According to HSE06 on r²SCAN geometries, a Zn atom (bonded to 4 O and 1 H; to 4 O without the defect; 1.93 Å from the defect) at an O vacancy holding one H (charge +1; as H on metal; the missing O was bonded to 1 In and 3 Zn; nearest metals Zn at 1.9 Å, In at 1.9 Å, Zn at 2.1 Å, Zn at 2.6 Å and Zn at 3.3 Å) in amorphous In-Zn oxide (In:Zn = 1:1) (remark: such values missed their lab check; a learned potential made the glass) has a C_Q (e²qQ/h) of ⁶⁷Zn of 18.9 MHz.
According to r²SCAN+rVV10 on rescaled rev-vdW-DF2 geometries, substitutional Mg at the Ti site 1.3 Å below the Al-terminated γ-TiAl(110) surface (Miller indices refer to the four-atom cell) (remark: the same calculation in rev-vdW-DF2 missed its lab check on pure metals; the slab may have a lower magnetic state) has a formation energy of substitutional Mg on the Ti site (referenced to the elemental solids) of 0.79 eV and a segregation energy ΔE_seg referenced to a like site 4.2 Å beneath the surface (negative values favour this site) of -0.09 eV.
According to optB88-vdW//rev-vdW-DF2, adsorbed H2 on Ru(0001) with preadsorbed CO at 9.8 per nm² (supercell area of 1.02 nm²) (remark: the same calculation in rev-vdW-DF2 missed its lab check on clean surfaces) has a surface binding energy of the adsorbate, Eb (negative if bound) of -0.32 eV.
According to r²SCAN+rVV10, halite-structured GaN with a cation-site Be occupancy of 12.5% and compensating nitrogen vacancies making up 4.17% of the N sublattice (relaxed lattice parameters and positions (zero stress), one Ga42Be6N46 SQS, no configurational averaging) (remark: the same calculation in HSE06 missed its lab check) has a theoretical electronic band gap (counting any defect levels) of 1.8 eV.
According to optB88-vdW//rev-vdW-DF2, Ta(CO)3* → Ta(CO)2* + CO* on Si-terminated TaSi2(10-12) (remark: this method puts whole depositions too far uphill) has a ΔrE for separately adsorbed species of 0.06 eV.
At the r²SCAN+rVV10 level, EtSH adsorbed on Ir(111), with a quarter layer of O in fcc hollows (2×2) (molecularly adsorbed at 0.98 per nm²) (remark: not checked against measurements) shows an adsorption energy, negative when adsorption is favourable of -1.87 eV.
At the transition-state theory on r²SCAN+rVV10 level, H2 adsorbed on amorphous SiO2 with 4.1 OH per nm², carrying the product of O-H* + Mo(PhEt)2 → O-Mo(PhEt)(PhEt·H)* (surface cell area 1.45 nm²) (remark: not checked against measurements; one patch of a glass that a learned potential made; the precursor's own reaction is doubtful; the slab has a lower form) shows a log10 of the pre-exponential factor for molecular desorption in s⁻¹ at 250 °C of 12.8, a base-10 logarithm of the rate constant for desorption of the intact molecule in s⁻¹ at 250 °C of 13.0, a base-10 logarithm of the rate constant for desorption of the intact molecule in s⁻¹ at 350 °C of 12.9 and a base-10 logarithm of the rate constant for desorption of the intact molecule in s⁻¹ at 450 °C of 12.9.
At the PBEsol on r²SCAN geometries level, Cu interstitial in a-Ti47N33O20 (largest interstitial voids as initial sites, relaxed, arithmetic mean over sites) (remark: not checked against measurements; a learned potential made the glass; the glass settled further at some sites) shows an E_sol vs. bulk Cu of 1.41 eV.
According to r²SCAN+rVV10, BF3/wz-ZnO(10-10), hydroxylated (terminal OH: 3.0 nm⁻², bridging OH: 3.0 nm⁻², H2O: 3.0 nm⁻²) (molecularly adsorbed at 0.75 per nm²) (remark: not checked against measurements) has an adsorption energy, negative when adsorption is favourable of -1.59 eV.
At the r2SCAN meta-GGA level, an O atom (bonded to 1 Ga and 2 Zn; 3.84 Å from the defect) at interstitial H (charge -1; as a hydroxyl; nearest metals Zn at 2.5 Å, Ga at 2.5 Å, In at 2.6 Å, In at 2.7 Å and Zn at 3.0 Å) in amorphous InGaZnO4 with a low mass density of 5.24 g cm⁻³ (remark: such values missed their lab check; a learned potential made the glass; metals trap two of the electrons, and in HSE06 such forms are almost never as stable as charge +1; includes a lasting rearrangement of the glass) shows a nuclear quadrupole coupling constant C_Q of ¹⁷O of 4.96 MHz and a η (EFG) of 0.40.
At the HSE06 (partly with r²SCAN force constants) + T-matrix and Boltzmann transport level, V_O in corundum-type Ga2O3 (neutral defect, directionally averaged) (remark: the same calculation in r2SCAN missed its lab check; may not be converged in the phonon mesh; the change in the bonds probably reaches beyond the atoms calculated; a lower structure may have been missed; this charge state may not be the stable one) shows a defect concentration giving ΔκL/κL,0 = −10% at 300 K of 7.1e+19 cm⁻³.
At the HSE06 hybrid DFT level, the Ti_Ca defect in cubic CaF2 in Fm-3m shows a minimum Ti–F interatomic distance in charge state -2 of 2.31 Å and a displacement of Ti from the lattice site in charge state -2 of 0.27 Å.
According to ωB97M-V/SMD//B3LYP-D4 with no outer waters, the [Sc(OH)(H2O)5]2+ cation in aqueous media (oct., spin mult. 1) has an IAO net charge q(Sc) of 1.42 e, a mean IAO charge of the aqua ligands of 0.20 e, a sum of IAO atomic charges over the OH ligand of -0.40 e and a q_IAO(most positive H) of 0.446 e.
According to r²SCAN+rVV10 on rescaled PBEsol geometries, (0001) cleavage through a layer of substitutional In on Co sites in hexagonal Co in P63/mmc (1 In per 4 primitive in-plane unit cells (planar density 4.78 × 10¹⁴ cm⁻²), electrically neutral cell, fracture plane between layers initially 1.98 Å apart) (remark: the same calculation in PBEsol missed its lab check) has a change in relaxed work of separation per In atom (bulk-to-surface segregation energy, negative if embrittling) of -2.38 eV and a relative shift of the relaxed separation work from the pure-crystal value of -35.6 %.
At the r²SCAN+rVV10 level, a surface O atom (bonded to 3 Zr, and to Si of the adsorbate; 0.7 Å below the adsorbate-free surface's top heavy atom) beside reacted Si(nPr)Cl3 (split into C3H7Cl2Si (on O and Zr) and Cl (on Zr)) on monoclinic ZrO2(-111) hydroxylated to 4.5 bridged OH groups/nm² (surface coverage 0.75 nm⁻²) (remark: other products may be lower) shows a distance from O to its nearest bonded Zr neighbour of 2.34 Å, a longest O–Zr bond length of 2.43 Å and an O–Si(ads) bond length of 1.74 Å.
At the r²SCAN+rVV10 level, a shorted capacitor of tetragonal (P4mm) BaTiO3 (001) between TiN(001) electrodes (17 cation planes thick, ending in TiO2, rock-salt TiN strained to fit the film, abrupt single-domain model, planes counted from the interface that the polarization points away from) (remark: not checked against measurements; the electrode is strained by up to 6.1%) shows a Fermi-level density of states of cation layer 1 of 0.30 per eV per cation, a Fermi-level density of states of cation layer 2 of 0.0031 per eV per cation, a Fermi-level density of states of cation layer 3 of 0.067 per eV per cation, a Fermi-level density of states of cation layer 4 of 0.0010 per eV per cation, a Fermi-level density of states of cation layer 5 of 0.079 per eV per cation and a Fermi-level density of states of cation layer 6 of 0.0012 per eV per cation.
At the r²SCAN+rVV10 level, the band of the symmetric Ge-H stretch of GeH3 bonded to Ge (one mode per cell) at the reacting site after the step GeH4(g) + Cl* → GeH3* + HCl(g) (at a surface Ge atom next to Si) on Cl-terminated Si(001)-(2×1) (2.4 nm² surface cell) (remark: the product may have lower forms) shows a harm. freq. of 2157 cm-1, an anharmonic wavenumber estimated from a Morse potential of 2082 cm-1 and a harmonic frequency with H replaced by D of 1529 cm-1.
According to r2SCAN meta-GGA, an O atom (bonded to 2 Ga and 1 Zn at 1.84 to 2.15 Å) in amorphous In-Ga-Zn-O (In:Ga:Zn = 1:1:2) (defect-free, melt-quenched sample 3) (remark: such values missed their lab check; a learned potential made the glass) has a nuclear quadrupole coupling constant C_Q of ¹⁷O of 4.93 MHz and a η (EFG) of 0.12.
At the r²SCAN + T-matrix and Boltzmann transport level, Pb on Ga's site in zinc-blende GaAs in F-43m (charge +1, no free-carrier scattering, 1e20 defects/cm³, 300 K, relaxation-time approximation) (remark: this method missed its lab check on dopants that give free carriers; the defect's scattering is probably a little low) shows a frequency below which phonons carry 50% of the heat of 2.1 THz and a phonon mean free path (MFP) at which cumulative κ reaches 50% of the total of 98 nm.
At the rev-vdW-DF2 level, O loss from RhO(acac)* to give Rh(acac)* and O* on Rh(111) (acac: acetylacetonate) shows a Rh-O bond length in the transition state (breaking bond) of 2.59 Å, a ν_imag of the transition state (magnitude, slab frozen) of 97 cm-1, a net Bader charge of the adsorbate at the transition state of -0.58 e and a zero-point energy correction to the forward activation energy of -0.04 eV.
At the r²SCAN+rVV10 level, adsorbed MoF6 on a bare α-Al2O3 (0001) surface (molecularly adsorbed at 0.73 per nm²) (remark: partly dissociated, with a bond stretched by over 18%; at best metastable, as a reacted form is lower in r2SCAN+rVV10; a bond of the surface opens) shows a shortest Mo(adsorbate)-O(surface) bond length of 1.83 Å, a shortest F(adsorbate)-Al(surface) bond length of 1.72 Å and a largest Δd(Mo-F) on adsorption of 0.450 Å.
According to DFT-LDA, perovskite CaTiO3 with 2 Sc substituting for Ti and 1 O vacancy per 8 formula units (lowest-energy config. found, stress σ = 0, s.g. P1) (remark: not checked against measurements) has a theoretical electronic band gap of 2.9 eV.
At the B2GP-PLYP-D3(BJ)//ωB97X-D3(BJ) level, the reaction VO(NH2)(g) + e⁻ → VO(g) + NH2⁻(g) (remark: not checked against measurements) shows a thermodynamic energy threshold E_thr at 0 K of 2.65 eV.
According to HSE06-D3(BJ)//r²SCAN+rVV10, the reaction In* + WF6(g) → [1 W in In's place, with 3 F adsorbed]* + InF3(g) at a top In atom (originally bonded to 5 O) on clean bixbyite In2O3(111) (1.78 nm² supercell) (remark: not checked against measurements) has a reaction energy ΔE of the surface conversion of -0.52 eV.
At the rev-vdW-DF2//r²SCAN+rVV10 level, the reaction Cl* + H* → HCl(g) (recombinative desorption) at neighbouring atoms of two dimers in one row (Si-Cl and Si-H) on otherwise H-covered Si(001)-2×1, with one Ge atom just under the site (2.36 nm² cell) (remark: r2SCAN+rVV10 missed its lab check on barriers; the products lie above the transition state) shows an Ea of 2.76 eV and an energetic span δE, max(Ej − Ei) with state j after state i, desorption included of 3.11 eV.
According to HSE06+rVV10 on r²SCAN+rVV10 geometries, one Ni atom on free-standing monolayer 1H-MoS2 with Re in place of one Mo (where it lands, in a periodic sheet of 81 atoms) (remark: the spin state depends on the k-mesh) has an energy of the highest occupied state referenced to the atom-side vacuum level of -4.58 eV and a lowest unoccupied level relative to vacuum on the atom side of -4.14 eV.
At the ωB97X-D3(BJ) level, gaseous Pt(acac)2⁺ (doublet, cation of: bis(acetylacetonato)platinum) shows a Hirshfeld charge q(Pt) of 0.59 e, a Hirshfeld charge on each acetylacetonato ligand of 0.21 e, a Hirshfeld ρs(Pt) of 0.49 and a Hirshfeld spin population on each acetylacetonato ligand of 0.25.
According to B2GP-PLYP-D3(BJ)//ωB97X-D3(BJ), electron-impact dissociative attachment of SiH(OH)2 gas forming Si(OH)2 and H⁻ (remark: not checked against measurements) has a thermodynamic energy threshold E_thr at 0 K of 1.20 eV.
According to a mean-field microkinetic model on r²SCAN+rVV10//rev-vdW-DF2 (worse than guessing on published processes), thermal ALD of RuAl on Al-terminated RuAl(100) using Ru3(CO)12 and then Al(CH3)3 (doses: 10 Pa for 2 s then 100 Pa for 10 s, with 5 s purges) (remark: this model missed its lab check; growth from the precursor alone may be false; the model has no sink for the precursor's carbon, so any that stays limits growth; no growth of RuAl, with solid C favoured; that may be false, as this functional puts deposition too far uphill) has a net Al deposition per ALD cycle at 100 °C of 0.00 atoms/nm², a net Ru deposition per ALD cycle at 100 °C of 0.00 atoms/nm², a net Al deposition per ALD cycle at 200 °C of 0.00 atoms/nm² and a net Ru deposition per ALD cycle at 200 °C of 0.00 atoms/nm².
According to scalar-relativistic PBE0, an isolated neutral Li–Hf atom pair (lowest electronic state found, relative to the separated-atom limit) (remark: not checked against measurements) has an interatomic potential energy U(r) at r = 0.4 Å of 679.5 eV, an interatomic potential energy U(r) at r = 0.45 Å of 487.7 eV, an interatomic potential energy U(r) at r = 0.5 Å of 356.6 eV and an interatomic potential energy U(r) at r = 0.6 Å of 201.6 eV.
At the ωB97M-V//ωB97X-D3(BJ) level, the gas-phase dissociation Pd(allyl)(NH2) → Pd(NH2) + allyl (remark: not checked against measurements; unsure, as CCSD(T) disagrees) shows a D_0 of 2.50 eV.
At the r²SCAN with HSE06 band edges level, Ru on Ge's site in α-quartz GeO2 in P3121 (remark: less sure for a partly filled d or f shell; the host's gap may be too narrow) shows a charge-state transition level (2+/1+) referenced to the VBM of 1.67 eV, a charge-state transition level (2+/1+) under the CBM of 3.81 eV, a charge-state transition level (1+/0) referenced to the VBM of 2.97 eV and a donor ionization energy (1+/0) of 2.51 eV.